Task: estimate the r²SCAN on r²SCAN+rVV10 geometries result for an S atom (in CH3O3S; bonded to 3 O and C; accepting an H bond from O) of reacted MeSO3H (split into CH3O3S (on Cu) and H (on O)) on pristine Cu2O (111) facet (0.81 nm⁻² coverage) (remark: another termination may be more stable; the surface is metastable, as it has a lower form; includes a rearrangement of the slab; other products may be lower).
Answer: Bader effective charge of sulfur in the ground state 3.20 e

Q: What does PBEsol at r²SCAN's lattice give for the B–B complex (BC–BSi) in 3C-silicon carbide (F-43m, cubic) (3C structure, +1 charge state, C3v site symmetry) (remark: may depend on the cell's size and k-points)?
A: The mean B–C bond length (3 bonds, defect B atom nearest to C) is 1.642 angstrom and the mean B–Si bond length (3 bonds, defect B atom nearest to Si) is 1.957 angstrom.